Calculated properties

| crystal | space group | system | functional | remark | result | measured |
|---|---|---|---|---|---|---|
| orthorhombic SnGeSeTe | Pmmm | - | r2SCAN meta-GGA | - | volume 27.2 Å³/atom | - |
| rhombohedral In3Al4As4Bi3 | R3m | at 4 GPa | r2SCAN meta-GGA | - | lattice constant a 4.244 Å; lattice constant c 73.35 Å; density 6.003 g/cm³; mean distance to the nearest neighbour 2.547 Å; shortest distance from In to its first shell of neighbours 2.595 Å; longest distance from In to its first shell of neighbours 2.847 Å | - |
| hexagonal Ir2Te | P6_3/mmc | - | SevenNet-l3i5 (machine-learned potential) | - | shear modulus (Hill average) 40.43 GPa; Young's modulus (Hill average) 113.9 GPa; elastic constant C11 247.6 GPa; elastic constant C12 182.6 GPa; elastic constant C13 184.7 GPa; elastic constant C33 286.0 GPa | - |
| LaCoPbN | P4/nmm | - | DFT (PBEsol) | - | volume 18.4 Å³/atom | - |
| rhombohedral lead metastannate (PbSnO3) | R-3 | - | PET-MAD-S 1.6 (machine-learned potential) | doubtful: it relaxed to a cell whose proportions differ from the given one's by over 8% | bulk modulus 40 GPa | - |
| monoclinic Rh2Ni | C2/m | on the lattice of Co2Ni | PBEsol+DMFT | - | calculated band gap 0.00 eV | - |
| trigonal Cd3Zn5S6Te2 | P3m1 | +0.8% biaxial strain in the (0001) plane | HSE06 hybrid DFT | - | calculated smallest direct gap 1.202 eV; energy relative to the unstrained cell 1.063 meV/atom; mean in-plane stress, positive in tension 0.871 GPa | - |
| Zr2VSb | P4/mmm | on the lattice of Zr2NbSb | PBEsol+DMFT | - | largest lasting moment of a d shell in the paramagnet 1.002 μB; largest instantaneous moment of a d shell 2.082 μB; mass enhancement of the quasiparticles 1.663 | - |
| orthorhombic Sc2AlSi2 | Immm | - | GAM | - | density of states within about 0.2 eV of the Fermi level 0.427 states/eV per atom | - |
| orthorhombic Nb3FeCu | Fmmm | - | SOGGA | doubtful: it includes the strain energy of another functional's geometry | formation energy 0.15 eV/atom | - |
| monoclinic tantalum pentoxide (Ta2O5) | C2/m | at 6 GPa | r2SCAN meta-GGA | - | onset of strong absorption (10 per μm) 3.731 eV; reflectance at 589 nm 16.11 %; refractive index at 589 nm 2.341; extinction coefficient at 589 nm 0.000; refractive index at 193 nm 2.057; extinction coefficient at 193 nm 1.147 | Ta2O5 (phase not stated) at ambient pressure: refractive index = 2.27 (at 488 nm) |
| rhombohedral Ca2Co3Zn | R-3m | - | DFT-LDA | - | density of states within about 0.2 eV of the Fermi level 0.935 states/eV per atom; spin polarisation near the Fermi level -56.39 %; largest spin moment on one atom 1.094 μB | - |